Calculated properties

ScZr4Te8 in R-3m by r²SCAN, from the Fermi surface -> mean plasma frequency 3.11 eV
Zr₃W₃N in Fd-3m, cubic by r²SCAN, from the Fermi surface -> mean plasma frequency 2.32 eV
MgAg5Al2 in I4/mmm by r²SCAN, from the Fermi surface -> mean plasma frequency 7.33 eV
Y₄SiSe₃ in I4/mmm, tetragonal by r²SCAN, from the Fermi surface -> mean plasma frequency 4.27 eV
Hf₂Al in I4/mcm, tetragonal by r²SCAN, from the Fermi surface -> mean plasma frequency 3.64 eV
Tl₂Sb₃Te₆ in R-3m, rhombohedral by r²SCAN+rVV10, from the Fermi surface -> mean plasma frequency 2.35 eV
CoAl₆Ge₂ in P-62m, hexagonal by r²SCAN+rVV10, from the Fermi surface -> mean plasma frequency 4.93 eV
Hf₄ZrN₄ in I4/m, tetragonal by r²SCAN, from the Fermi surface -> mean plasma frequency 4.47 eV
γ2-AuZn₃ by r²SCAN, from the Fermi surface -> mean plasma frequency 4.73 eV
Sr3Ge4O12 in Im-3m by r²SCAN, from the Fermi surface -> mean plasma frequency 2.04 eV
Sc3Ni2 in R-3 by r²SCAN+rVV10, from the Fermi surface -> mean plasma frequency 1.75 eV
La₅AsS₄ in I4/mmm, tetragonal by r²SCAN, from the Fermi surface -> mean plasma frequency 4.63 eV
L12 Ni₃Ge by r²SCAN, from the Fermi surface -> mean plasma frequency 1.91 eV
Pd₄AuIn₃ in P4/mmm, tetragonal by r²SCAN+rVV10, from the Fermi surface -> mean plasma frequency 6.65 eV
ZrNbCu in P4/nmm by r²SCAN, from the Fermi surface -> mean plasma frequency 5.09 eV
Hf3GeC2 in P63/mmc by r²SCAN, from the Fermi surface -> mean plasma frequency 4.93 eV